Calculated properties

Compound	Symmetry	Case	Theory	Remark	Result
LuCuO$_2$	R$\bar{3}$m	(11$\bar{2}$0) surface, top layer LuCuO$_2$, then LuCuO$_2$	r2SCAN meta-GGA	-	energy of filled surface states above the top of the valence band 0.28 eV; unoccupied surface-state position below the conduction band edge 0.24 eV; half the trace of the surface stress tensor (tensile positive) -0.1 N/m
GaAlN$_2$	P3m1	small electron polaron	r2SCAN meta-GGA	no self-trapped carrier was found	self-trapping energy 0.00 eV
Zn2GaPN4	I-4	Zn vacancy, site 2c at 0 0.5 0.25, in equilibrium with the phases into which the crystal would decompose	r2SCAN with HSE06 band edges	further charges may be stable	defect formation energy E^f for a mid-gap Fermi level 3.32 eV
Ga$_2$Te$_5$	I4/m	N$_\text{Te}$, site 8h at 0.19 0.33 0, in the growth that favours it most	r2SCAN+rVV10 with HSE06 band edges	-	formation energy at the VBM for charge state 0 3.35 eV; formation energy at the VBM for charge state -1 3.37 eV
LaSbOTe$_2$	P4/nmm	-	r2SCAN+rVV10	-	V/N 27.9 Å³ per atom
PuSbTe	P4/nmm	(100) surface, top layer PuSbTe, then PuSbTe	r2SCAN+rVV10	-	surface formation energy 1.00 J/m²
NiPdSi2	P21/m	dilute Mo solute	r2SCAN meta-GGA	it replaces Ni	dissolution enthalpy under solute-saturated conditions 1.25 eV; solute misfit volume 6.8 Å³ per solute atom
IrV3O9	C2/c	interstitial O, in the growth that favours it most	r2SCAN with HSE06 band edges	further charges may be stable	defect formation energy E^f for a mid-gap Fermi level 1.09 eV
open-framework Si (Si24)	Cmcm	(011) surface, top layer Si, then Si and Si	r2SCAN meta-GGA	-	half the trace of the surface stress tensor (tensile positive) -0.3 N/m
Ti2BN	Cmcm	(001) surface, ending in Ti2BN over Ti2BN	r2SCAN meta-GGA	-	outward displacement of the outermost B atoms relative to the slab centre -0.04 Å; outward displacement of the outermost N atoms relative to the slab centre -0.09 Å
CaGa$_2$O$_4$	Pna2$_1$	La$_\text{Ca}$, site 4a at 0.11 0.0 0, in the growth that favours it most	r2SCAN with HSE06 band edges	-	defect formation energy E^f for a mid-gap Fermi level -1.19 eV
InGeS$_3$	P$\bar{3}$1m	-	r2SCAN+rVV10	-	area-normalized exfoliation energy 15.6 meV Å⁻²; exfoliation energy 54 meV atom⁻¹; interlayer binding energy for an energetically more favourable stacking 17.2 meV Å⁻²; depth of the monolayer valence band maximum below the vacuum level 6.60 eV
α-GaN	-	C$_\text{N}$–Zn$_\text{Ga}$ pair	r2SCAN meta-GGA	-	lowest total energy found for defects 3.23 Å apart minus that of the nearest pair in the -2 charge state -0.44 eV; lowest total energy found for defects 3.73 Å apart minus that of the nearest pair in the -2 charge state -0.48 eV; lowest total energy found for defects 3.74 Å apart minus that of the nearest pair in the -2 charge state -0.47 eV; lowest total energy found for defects 4.54 Å apart minus that of the nearest pair in the -2 charge state -0.50 eV
Sr$_2$MgZn$_4$Sn$_3$	P$\bar{4}$m2	(100) surface, top layer SrZn$_2$Sn$_2$, then SrMgZn$_2$Sn	r2SCAN meta-GGA	-	vacuum work function 3.80 eV
Rb$_2$SrThS$_4$	P2/m	F$_\text{S}$, site 2m at 0.26 0 0.7	r2SCAN+rVV10 with HSE06 band edges	further charges may be stable	E(+/0) - E$_{VBM}$ 2.87 eV; E$_{CBM}$ - E(+/0) 0.34 eV
Al$_2$SiO$_5$	Pnnm	Mg$_\text{Al}$, site 4e at 0 0 0.24	r2SCAN with HSE06 band edges	further charges may be stable	no. of unpaired e⁻ (charge 0) 1; no. of unpaired e⁻ (charge -1) 0.00